Computed values

O abstraction from adsorbed cyclo[CH(O)CHCHCHCH] by the Rh(211) surface to form Cp(ads) and O(ads) by optB88-vdW//rev-vdW-DF2 (remark: the same calculation in rev-vdW-DF2 missed its lab check) → Ea from the adsorbed reactant 0.54 eV
alpha-quartz SiO2 (P3221), Re on Si's site, net spin 4 μB at charge -1 and 3 μB at charge -2, in a metastable form at charge -2 by DFT-HSE06 (remark: the spin is unsure) → total mass-weighted distortion ΔQ (-1/-2) 10.80 amu^½ Å, maximum atomic displacement between charge states -1 and -2 0.86 Å
gaseous Si(nPr)Cl, name: chloro(propyl)silicon by binary-encounter-Bethe (BEB) theory on Hartree-Fock orbitals with an ωB97M-V threshold (remark: not checked against measurements) → total EI cross section (70 eV) 14.6 Å², total EI cross section (100 eV) 13.9 Å², total EI cross section (200 eV) 10.7 Å², total EI cross section (500 eV) 6.14 Å², total EI cross section (1000 eV) 3.68 Å²
WSe2/MoSe2/WSe2 van der Waals heterostructure with the bottom-to-top stacking sequence AbA/BcB/CaC, sites labeled bottom to top, uppercase for anions and lowercase for cations, strained to the same lattice parameter by r²SCAN+rVV10 (remark: not checked against measurements) → interlayer distance between the facing atomic planes of layers 1 and 2 from the bottom 3.265 Å, interlayer distance between the facing atomic planes of layers 2 and 3 from the bottom 3.271 Å
amorphous In-Ga-Zn-O (In:Ga:Zn = 3:2:1), O atom (bonded to 3 In; 3.18 Å from the defect) at an O vacancy holding two H (charge +2; as one H on metal and a hydroxyl; the missing O was bonded to 2 In, 1 Ga and 1 Zn; nearest metals Ga at 1.9 Å, Zn at 2.4 Å, In at 2.7 Å, In at 3.0 Å and In at 3.7 Å) by LAK on r²SCAN geometries (remark: such values missed their lab check; a learned potential made the glass) → electric quadrupole coupling constant C_Q of the O-17 nucleus 5.41 MHz
amorphous InGaZnO4 (cooled at 3 K/ps), O atom (bonded to 2 In and 1 Ga; to 2 In and 2 Ga without the defect; 3.22 Å from the defect) at an O vacancy (charge 0; the missing O was bonded to 1 In, 1 Ga and 2 Zn; nearest metals Zn at 1.4 Å, Zn at 1.7 Å, In at 2.3 Å, Ga at 2.7 Å and Ga at 3.1 Å) by HSE06 on r²SCAN geometries (remark: such values missed their lab check; a learned potential made the glass; includes a lasting rearrangement of the glass) → electric quadrupole coupling constant C_Q of the O-17 nucleus 2.93 MHz
anatase TiO2 with 2 La for Ti and 1 O vacancy in 12 formula units, lowest arrangement found, stress-free, space group P1 by r²SCAN+rVV10 (remark: not checked against measurements; the anatase cell is partly reconstructed) → shortest crystallographic axis length 3.539 Å, middle value of the three lattice constants 3.665 Å, largest of the lattice constants a, b and c 11.260 Å, V_cell/Z 36.17 Å³, maximum displacement d_max from ideal sites 1.41 Å
N on O's site in a stack of amorphous HfO2 between Ti3AlC(001) electrodes, interface 1, 1.6 Å from the electrode's outermost plane, site bonded to 1 Al and 2 Hf, 7.2×10¹³ /cm² by DFT-HSE06 (remark: one site in one model; run without spin) → change in the electrode's Bader electron count caused by the defect -0.41, Bader effective charge of the N atom (negative = electrons gained) -2.00 e